1. aqueous [TiCl2(H2O)4]⁺, octahedral, doublet: ωB97M-V/SMD//B3LYP-D4 with no outer waters IAO partial charge of Ti 1.26 e, mean IAO charge of the coordinated chlorine atoms -0.53 e, mean IAO partial charge on the H₂O ligands 0.20 e, IAO charge on the most positive H 0.445 e, unpaired spin population on the Ti atom 0.98
2. aqueous [TiOCl2(H2O)3], distorted octahedral, singlet: ωB97M-V/SMD//B3LYP-D4 with no outer waters (remark: a structure keeps a stray imaginary mode) IAO partial charge of Ti 1.22 e, mean IAO charge of the coordinated chlorine atoms -0.53 e, mean IAO partial charge on the H₂O ligands 0.15 e, IAO charge q(O) of the oxo group -0.61 e, IAO charge on the most positive H 0.446 e
3. aqueous [Ti(C4H3O5)(OH)(H2O)2] complex, distorted octahedral, singlet, ligand bound by 1 alcohol O and 2 carboxyl O; ligand, in any protonation state: L-malate: ωB97M-V/SMD//B3LYP-D4 with no outer waters IAO partial charge of Ti 1.49 e, intrinsic atomic orbital charge on the L-malate ligand -1.60 e, partial charge on the hydroxide ligand from intrinsic atomic orbital analysis -0.29 e, mean IAO partial charge on the H₂O ligands 0.20 e, IAO charge on the most positive H 0.445 e
4. [TiF5(H2O)]⁻ anion in water, octahedral, singlet: ωB97M-V/SMD//B3LYP-D4 with no outer waters IAO partial charge of Ti 1.66 e, mean IAO charge of the coordinated fluorine atoms -0.56 e, net charge on the water ligand from IAO population analysis 0.15 e, IAO charge on the most positive H 0.434 e
5. [TiF(OH)4]⁻ anion in water, trigonal bipyramidal, singlet: ωB97M-V/SMD//B3LYP-D4 with no outer waters IAO partial charge of Ti 1.55 e, IAO atomic charge of the fluorine ligand -0.62 e, mean q_IAO per OH ligand -0.48 e, IAO charge on the most positive H 0.397 e
6. aqueous [TiCl3(OH)(H2O)2], distorted octahedral, singlet: ωB97M-V/SMD//B3LYP-D4 with no outer waters IAO partial charge of Ti 1.21 e, mean IAO charge of the coordinated chlorine atoms -0.45 e, mean IAO partial charge on the H₂O ligands 0.17 e, partial charge on the hydroxide ligand from intrinsic atomic orbital analysis -0.21 e, IAO charge on the most positive H 0.436 e
7. aqueous [TiF3(OH)2]⁻, trigonal bipyramidal, singlet: ωB97M-V/SMD//B3LYP-D4 with no outer waters IAO partial charge of Ti 1.62 e, mean IAO charge of the coordinated fluorine atoms -0.58 e, mean q_IAO per OH ligand -0.44 e, IAO charge on the most positive H 0.403 e
8. [TiOF2(OH)2]²⁻ in aqueous solution, distorted square pyramidal, singlet: ωB97M-V/SMD//B3LYP-D4 with no outer waters IAO partial charge of Ti 1.45 e, mean IAO charge of the coordinated fluorine atoms -0.67 e, mean q_IAO per OH ligand -0.61 e, IAO charge q(O) of the oxo group -0.90 e, IAO charge on the most positive H 0.372 e
9. aqueous [TiBr(OH)3(H2O)2] complex, distorted octahedral, singlet: ωB97M-V/SMD//B3LYP-D4 with no outer waters IAO partial charge of Ti 1.41 e, IAO atomic charge of the bromine ligand -0.65 e, mean q_IAO per OH ligand -0.35 e, mean IAO partial charge on the H₂O ligands 0.14 e, IAO charge on the most positive H 0.435 e
10. aqueous [TiCl6]²⁻, octahedral, singlet: ωB97M-V/SMD//B3LYP-D4 with no outer waters IAO partial charge of Ti 1.00 e, mean IAO charge of the coordinated chlorine atoms -0.50 e
11. [TiO(C2H3O2)(OH)2(H2O)2]⁻ anion in water, distorted octahedral, singlet, ligand bound by 1 carboxyl O; ligand, in any protonation state: acetate: ωB97M-V/SMD//B3LYP-D4 with no outer waters IAO partial charge of Ti 1.35 e, intrinsic atomic orbital charge on the acetate ligand -0.64 e, mean q_IAO per OH ligand -0.53 e, mean IAO partial charge on the H₂O ligands 0.06 e, IAO charge q(O) of the oxo group -0.77 e, IAO charge on the most positive H 0.420 e
12. [TiO(C4H6O6)(H2O)4]²⁺ in aqueous solution, distorted octahedral, singlet, ligand bound by 1 carboxyl O, protonated at alcohol O ×2 and carboxyl O ×2; ligand, in any protonation state: L-tartrate: ωB97M-V/SMD//B3LYP-D4 with no outer waters IAO partial charge of Ti 1.45 e, intrinsic atomic orbital charge on the L-tartrate ligand 0.29 e, IAO charge q(O) of the oxo group -0.54 e, mean IAO partial charge on the H₂O ligands 0.20 e, IAO charge on the most positive H 0.456 e
13. [Ti(C2O4)2(OH)2]²⁻ in aqueous solution, distorted octahedral, singlet, ligand bound by 4 carboxyl O; ligand, in any protonation state: oxalate: ωB97M-V/SMD//B3LYP-D4 with no outer waters IAO partial charge of Ti 1.48 e, mean intrinsic atomic orbital charge per oxalate ligand -1.39 e, mean q_IAO per OH ligand -0.35 e, IAO charge on the most positive H 0.412 e
14. aqueous [TiO(C2H3O2)2(H2O)2] complex, distorted pentagonal bipyramidal, singlet, ligand bound by 4 carboxyl O; ligand, in any protonation state: acetate: ωB97M-V/SMD//B3LYP-D4 with no outer waters IAO partial charge of Ti 1.39 e, mean intrinsic atomic orbital charge per acetate ligand -0.51 e, IAO charge q(O) of the oxo group -0.65 e, mean IAO partial charge on the H₂O ligands 0.14 e, IAO charge on the most positive H 0.438 e
15. [TiO(H3SiO4)(OH)2]⁻ anion in water, tetrahedral, singlet, ligand bound by 1 O, protonated at O ×3; ligand, in any protonation state: silicate: ωB97M-V/SMD//B3LYP-D4 with no outer waters IAO partial charge of Ti 1.42 e, IAO fragment charge of the H3SiO4 ligand -0.62 e, mean q_IAO per OH ligand -0.49 e, IAO charge q(O) of the oxo group -0.83 e, IAO charge on the most positive H 0.420 e
16. [TiCl(H2O)5]²⁺ in aqueous solution, octahedral, doublet: ωB97M-V/SMD//B3LYP-D4 with no outer waters IAO partial charge of Ti 1.38 e, IAO atomic charge of the chlorine ligand -0.47 e, mean IAO partial charge on the H₂O ligands 0.22 e, IAO charge on the most positive H 0.450 e, unpaired spin population on the Ti atom 1.01